{"formula": "bare W-terminated WC(0001)", "case": "tetrakis(dimethylamido)hafnium adsorbed on a full inhibitor layer of aniline (bound by aniline → C6H6N* + ½ H2; 3.4 per nm²), less one molecule per cell,, A = 0.88 nm², P = 10 Pa", "xc": "transition-state theory on r2SCAN+rVV10", "remark": "not checked against measurements; crowded by its periodic images; the layer has a lower form; with estimated vibrations", "log10 of the equilibrium fractional coverage by the intact molecule, ignoring reactions (250 °C)": -4.4}
{"formula": "Ru(0001) (clean surface)", "case": "reaction [C3H4F3S]* + Hf(NMe2)4 → NMe2* + [C3H4F3S]Hf(NMe2)3 (Hf(NMe2)4 = tetrakis(dimethylamido)hafnium) at a full inhibitor layer of CF3C2H4SH (bound by CF3C2H4SH → C3H4SF3* + ½ H2; 5.7 per nm²), 1.57 nm² surface unit cell", "xc": "rev-vdW-DF2//r2SCAN+rVV10", "remark": "not checked against measurements; a surface atom is drawn up, over an unknown barrier; an inhibitor lifts off the surface, over an unknown barrier; from a constrained structure, not a true saddle", "transition-state energy (relative to the separated reactants) [eV]": 7.93, "activation barrier (from the adsorbed state) [eV]": 8.38}
{"formula": "bare Mo(110)", "case": "reaction MoF6 → MoF5* + F* at a full inhibitor layer of butanal (bound by butanal → C4H7O* + ½ H2; 5.9 per nm²), 1.54 nm² cell, gas at 10 Pa", "xc": "transition-state theory on optB88-vdW//r2SCAN+rVV10", "remark": "not checked against measurements; each molecule is taken to wait as the bound ion; from a constrained structure, not a true saddle; the adsorbed precursor is ionized, so this holds only at about one per cell; the inhibitors move aside, over an unknown barrier; the product can fall back, so it assumes a further step that takes 1 s; the top may be a constrained point on the way into the layer; with estimated vibrations", "log10 of the net rate per site in s⁻¹, ignoring competing reactions (250 °C)": -4.2, "log10 of the net rate per site in s⁻¹, ignoring competing reactions (400 °C)": -4.1, "log10 of the net rate per site in s⁻¹, ignoring competing reactions (550 °C)": -5.5}
{"formula": "bare Cu(111)", "case": "Si(NCO)4 adsorbed on a full inhibitor layer of aniline (bound by aniline → C6H6N* + ½ H2; 5.4 per nm²), 1.48 nm² cell", "xc": "optB88-vdW//r2SCAN+rVV10", "remark": "not checked against measurements", "molecular adsorption energy (negative if bound) [eV]": -0.57}
{"formula": "amorphous RuO₂ film on Ru(0001) bearing 3.8 OH/nm² (model of the native oxide on Ru)", "case": "tetrakis(ethylmethylamido)hafnium adsorbed, 1.57 nm² surface unit cell", "xc": "r2SCAN+rVV10", "remark": "not checked against measurements; a lower, reacted state exists; includes a change of the surface's moments; includes a rearrangement of the surface; one patch of a glass that a learned potential made", "molecular adsorption energy (negative if bound) [eV]": -3.04}
{"formula": "amorphous Al₂O₃ surface with an OH density of 7.2 nm⁻²", "case": "reaction [C6H6N]* + ZnEt2 → Et* + [C6H6N]ZnEt (ZnEt2 = diethylzinc) at a full inhibitor layer of aniline (bound by aniline + OH* → C6H6N* + H2O; 4.5 per nm²), A = 1.11 nm², P = 10 Pa", "xc": "transition-state theory on optB88-vdW//r2SCAN+rVV10", "remark": "not checked against measurements; a higher saddle may lie on the way; one patch of a glass that a learned potential made; the slab has a lower form; with estimated vibrations", "log10 of the net rate per site in s⁻¹, ignoring competing reactions (150 °C)": -27.2, "log10 of the net rate per site in s⁻¹, ignoring competing reactions (250 °C)": -22.2, "log10 of the net rate per site in s⁻¹, ignoring competing reactions (350 °C)": -18.9}
{"formula": "W(110) (clean surface)", "case": "reaction [C6H6N]* + AlCl3 → Cl* + [C6H6N]AlCl2* at a full inhibitor layer of aniline (bound by aniline → C6H6N* + ½ H2; 2.7 per nm²), 1.48 nm² surface unit cell", "xc": "r2SCAN+rVV10", "remark": "not checked against measurements", "transition-state energy (relative to the separated reactants) [eV]": -0.59, "activation barrier (from the adsorbed state) [eV]": 1.28, "reaction energy (from the separated reactants to the adsorbed products) [eV]": -1.59}
{"formula": "amorphous HfO₂ surface with an OH density of 6.7 nm⁻²", "case": "reaction O-H* + Hf(NMe2)4 → O-Hf(NMe2)3* + HNMe2 (Hf(NMe2)4 = tetrakis(dimethylamido)hafnium) at a full inhibitor layer of 1-hexyne (bound by BuCCH + OH* → C6H9* + H2O; 5.0 per nm²), less one molecule per cell,, A = 1.19 nm², P = 10 Pa", "xc": "transition-state theory on ωB97M-V//r2SCAN+rVV10", "remark": "not checked against measurements; a surface atom is drawn up, over an unknown barrier; an unconfirmed saddle; one patch of a glass that a learned potential made; the separated products may be too high; with estimated vibrations", "log10 of the net rate per site in s⁻¹, ignoring competing reactions (150 °C)": -13.7, "log10 of the net rate per site in s⁻¹, ignoring competing reactions (250 °C)": -12.1, "log10 of the net rate per site in s⁻¹, ignoring competing reactions (350 °C)": -11.0}
{"formula": "bare NiAl(110)", "case": "bis(ethylcyclopentadienyl)ruthenium adsorbed on a full inhibitor layer of butanethiol (bound by BuSH → C4H9S* + ½ H2; 6.5 per nm²), 0.92 nm² cell", "xc": "r2SCAN+rVV10", "remark": "not checked against measurements; crowded by its periodic images", "molecular adsorption energy (negative if bound) [eV]": -0.64}
{"formula": "amorphous WO₃ slab with a surface OH density of 4.1 per nm², modeling the native oxide on tungsten", "case": "reaction C4H10O3P* + H* → C4H10 + HO3P* at a full inhibitor layer of butylphosphonic acid (bound by BuPO3H2 + OH* → PC4H10O3* + H2O; 1.4 per nm²), 1.46 nm² surface unit cell", "xc": "optB88-vdW//r2SCAN+rVV10", "remark": "r2SCAN+rVV10 missed its lab check on layers' densities and losses; one patch of a glass that a learned potential made; other bonds change too", "reaction energy (to the adsorbed products) [eV]": 0.75, "reaction energy (to the separated products) [eV]": 1.28, "desorption energy of the gaseous product [eV]": 0.53}
{"formula": "model native oxide of Mo: a-MoO₃, 4.1 OH nm⁻²", "case": "H2O adsorbed on a full inhibitor layer of pyridine (bound by pyridine → C5H4N* + H*; 2.0 per nm²), A = 1.46 nm², P = 10 Pa", "xc": "transition-state theory on r2SCAN+rVV10", "remark": "this method missed its lab check on layers' densities and losses; a structure isn't fully relaxed; its electronic state is in doubt; one patch of a glass that a learned potential made", "log10 of the equilibrium fractional coverage by the intact molecule, ignoring reactions (250 °C)": -7.5}
{"formula": "amorphous SiO₂ surface with an OH density of 4.1 nm⁻²", "case": "reaction O-H* + Y(MeCp)3 → O-Y(MeCp)2* + MeCpH (Y(MeCp)3 = tris(methylcyclopentadienyl)yttrium), A = 1.45 nm², P = 10 Pa", "xc": "transition-state theory on rev-vdW-DF2//r2SCAN+rVV10", "remark": "this method missed its lab check on sticking probabilities; one patch of a glass that a learned potential made; the slab has a lower form", "Arrhenius activation energy of the reaction from the adsorbed state (250 °C) [eV]": 0.38, "log10 of the rate constant of the reaction from the adsorbed state in s⁻¹ (250 °C)": 9.2, "log10 of the reverse rate constant in s⁻¹ (250 °C)": 5.1, "log10 of the reaction probability per collision (250 °C)": -0.1}
{"formula": "Ir(111) (clean surface)", "case": "reaction [C5H14NSi]* + Hf(NMe2)4 → NMe2* + [C5H14NSi]Hf(NMe2)3* (Hf(NMe2)4 = tetrakis(dimethylamido)hafnium) at a full inhibitor layer of (dimethylamino)trimethylsilane (bound by SiMe3(NMe2) → SiC5H14N* + ½ H2; 1.9 per nm²), A = 1.59 nm², P = 10 Pa", "xc": "transition-state theory on rev-vdW-DF2//r2SCAN+rVV10", "remark": "not checked against measurements; the product can fall back, so it assumes a further step that takes 1 s; with estimated vibrations", "log10 of the net rate per site in s⁻¹, ignoring competing reactions (150 °C)": -30.6, "log10 of the net rate per site in s⁻¹, ignoring competing reactions (250 °C)": -28.7, "log10 of the net rate per site in s⁻¹, ignoring competing reactions (350 °C)": -27.4}
{"formula": "model of the native oxide film on cobalt, wurtzite CoO(0001) with bridging OH at a surface density of 5.7 nm⁻²", "case": "reaction Ru(tmm)(CO)3 → Ru(tmm)(CO)2* + CO (Ru(tmm)(CO)3 = tricarbonyl(trimethylenemethane)ruthenium) at a full inhibitor layer of butanethiol (bound by BuSH + OH* → C4H9S* + H2O; 5.7 per nm²), A = 1.40 nm², P = 10 Pa", "xc": "transition-state theory on r2SCAN+rVV10", "remark": "not checked against measurements; a structure isn't fully relaxed; from a constrained structure, not a true saddle; the final products' energy is unknown; with estimated vibrations", "log10 of the net rate per site in s⁻¹, ignoring competing reactions (150 °C)": -89.9, "log10 of the net rate per site in s⁻¹, ignoring competing reactions (250 °C)": -72.8, "log10 of the net rate per site in s⁻¹, ignoring competing reactions (350 °C)": -61.2}
{"formula": "hydroxylated monoclinic ZrO2(-111), with 4.5 bridging OH per nm²", "case": "reaction MoO2(acac)2 → MoO2(acac)* + acac* (MoO2(acac)2 = bis(acetylacetonato)dioxomolybdenum), 1.33 nm² cell, gas at 10 Pa", "xc": "transition-state theory on rev-vdW-DF2//r2SCAN+rVV10", "remark": "this method missed its lab check on sticking probabilities; a lower path may exist; includes a rearrangement of the surface; the saddle may be that of another motion; with estimated vibrations", "log10 of the rate constant of the reaction from the adsorbed state in s⁻¹ (250 °C)": 6.5}
{"formula": "bare TiN(100)", "case": "MoO2Cl2 adsorbed on a full inhibitor layer of 1-octanethiol (bound by OctSH → C8H17S* + ½ H2; 5.6 per nm²), less one molecule per cell,, 1.78 nm² cell", "xc": "optB88-vdW//r2SCAN+rVV10", "remark": "not checked against measurements; the adsorbed precursor has a lower state, perhaps behind a barrier; the reference layer relaxed to a lower form", "molecular adsorption energy (negative if bound) [eV]": -0.56}